DFT results

crystal; space group; case; theory; remark; result
BaAg2SnSe2S2; No. 5; -; r²SCAN and r²SCAN+rVV10; signs depend on the cell's orientation; "Pockels coefficient (r43) -4.23 pm/V; Pockels coefficient (r32) -4.16 pm/V; Pockels coefficient (r12) 3.50 pm/V; Pockels coefficient (r61) 3.32 pm/V; Pockels coefficient (r63) -1.03 pm/V; Pockels coefficient (r41) 0.93 pm/V"
GaAl2N3; No. 9; electron carriers; HSE06 + spin-orbit coupling; -; "Seebeck coefficient at 600 K (doping 1e+18 per cm³) -564 μV/K; Seebeck coefficient at 600 K (doping 1e+19 per cm³) -368 μV/K; Seebeck coefficient at 600 K (doping 1e+20 per cm³) -185 μV/K; Seebeck coefficient at 600 K (doping 1e+21 per cm³) -57 μV/K"
Tl3BSe3; No. 11; -; r²SCAN and r²SCAN+rVV10; -; "electronic permittivity 8.76; ionic permittivity 17.7; refractive index 2.96; birefringence 0.320; reflectance below the gap 0.245; electronic polarisability 32.7 Å³ per formula unit"
Rb2PtC2; No. 164; temperature: 300 K; r²SCAN; -; "cubic forces at classical thermal displacements percent of harmonic 18; four phonon percent of heat carrying phonons scattering 19; tunnelling percent of conductivity 2"